orthorhombic Hf2ZrAl in Pmm2, orthorhombic, titanium substitutional on aluminum, 25% Ti substitution by GGA-PBE => electronic density of states near the Fermi level (within about 0.4 eV) 0.967 states/eV per atom
monoclinic PtRhTe4 in C2/m, monoclinic by PBE+D3(BJ) => electronic density of states near the Fermi level (within about 0.4 eV) 0.314 states/eV per atom, polarization-averaged intraband plasma energy 4.587 eV, (ρλ)_avg over directions 20.50 10⁻¹⁶ Ω m², E_mix (ref. RhTe2 and PtTe2, both P-3m1) -21.18 meV atom⁻¹
cubic LiAg3 in Pm-3m, cubic by r²SCAN => electronic density of states near the Fermi level (within about 0.4 eV) 0.282 states/eV per atom
NiCuAl2 in P4/mmm by GGA-PBEsol => electronic density of states near the Fermi level (within about 0.4 eV) 0.232 states/eV per atom
tetragonal Mo3Fe3Al2C2 in P-4m2, tetragonal, chromium substitutional on molybdenum (site 2 of 2), 16.7% Cr substitution by GGA-PBE => electronic density of states near the Fermi level (within about 0.4 eV) 0.853 states/eV per atom, DOS spin polarization near E_F -21.68 %, total magnetic moment per cell 10.63 μB, largest local magnetic moment (spin contribution) 1.669 μB
monoclinic Sb4P3Cl3 in Pm, monoclinic by r²SCAN => electronic density of states near the Fermi level (within about 0.4 eV) 0.117 states/eV per atom
rhombohedral WTi4C5 in R-3m, rhombohedral by r²SCAN => electronic density of states near the Fermi level (within about 0.4 eV) 0.228 states/eV per atom
orthorhombic nickel monogermanide, (010) slab, 3.5 Å thick film by LDA => electronic density of states near the Fermi level (within about 0.4 eV) 0.643 states/eV per atom
alpha-Zr in P63/mmc, (11-20) surface, 9.6 Å film by BLYP => electronic density of states near the Fermi level (within about 0.4 eV) 1.494 states/eV per atom
orthorhombic ordered TaAs0.5P0.5 in Imm2, orthorhombic by GGA-PBE => electronic density of states near the Fermi level (within about 0.4 eV) 0.192 states/eV per atom
Pt2Sn3 in P63/mmc, neutral N interstitial, 30-atom cell by r²SCAN => electronic density of states near the Fermi level (within about 0.4 eV) 0.292 states/eV per atom
HfZrC in Pmn21, Na substituting for Hf, 1 in 8 by LDA => electronic density of states near the Fermi level (within about 0.4 eV) 0.676 states/eV per atom
orthorhombic Sn5CGe4 in Imm2, orthorhombic by GGA-PBE => electronic density of states near the Fermi level (within about 0.4 eV) 0.096 states/eV per atom
orthorhombic vanadium(IV) carbide in Immm, orthorhombic by GGA-PBEsol => electronic density of states near the Fermi level (within about 0.4 eV) 0.542 states/eV per atom, polarization-averaged intraband plasma energy 6.247 eV, (ρλ)_avg over directions 6.286 10⁻¹⁶ Ω m²
trigonal Cs4BaNa7 in P-3m1, trigonal by MS2 => electronic density of states near the Fermi level (within about 0.4 eV) 0.729 states/eV per atom
orthorhombic Ta2NbWO8 in Imm2, orthorhombic by GGA-PBE => electronic density of states near the Fermi level (within about 0.4 eV) 0.389 states/eV per atom
Hf6AgBi2 in P-62m by GGA-PBE => electronic density of states near the Fermi level (within about 0.4 eV) 0.670 states/eV per atom
orthorhombic ordered W0.5Mo0.5 in Pmmm, orthorhombic by WC => electronic density of states near the Fermi level (within about 0.4 eV) 0.541 states/eV per atom
HfZr7N8 in I4/mmm, Sn substituting for Zr (site 3 of 3), 7.14% Sn by GGA-PBE => electronic density of states near the Fermi level (within about 0.4 eV) 0.345 states/eV per atom
monoclinic ZrTa2C3 in C2/m, monoclinic, scandium substitutional on zirconium, 16.7% Sc substitution by GGA-PBE => electronic density of states near the Fermi level (within about 0.4 eV) 0.281 states/eV per atom
triclinic V2MoWO8 in P1, triclinic by WC => electronic density of states near the Fermi level (within about 0.4 eV) 0.572 states/eV per atom, DOS spin polarization near E_F 21.89 %, largest local magnetic moment (spin contribution) 1.294 μB
orthorhombic TiV3O8 in Immm, orthorhombic by GGA-PBEsol => electronic density of states near the Fermi level (within about 0.4 eV) 0.480 states/eV per atom, DOS spin polarization near E_F 88.16 %, largest local magnetic moment (spin contribution) 1.001 μB
tetragonal zirconium(III) nitride in I4/mmm, tetragonal, vanadium substitutional on zirconium, +3% (001) epitaxial strain, dopant fraction 1/16 by GGA-PBE => electronic density of states near the Fermi level (within about 0.4 eV) 0.368 states/eV per atom, DOS spin polarization near E_F 3.90 %, total magnetic moment per cell 1.214 μB, largest local magnetic moment (spin contribution) 1.634 μB
hexagonal Hf3ZrNb4N8 in P-6m2, hexagonal, neutral zirconium antisite on the hafnium site, supercell size: 32 atoms by r²SCAN+SOC => electronic density of states near the Fermi level (within about 0.4 eV) 0.358 states/eV per atom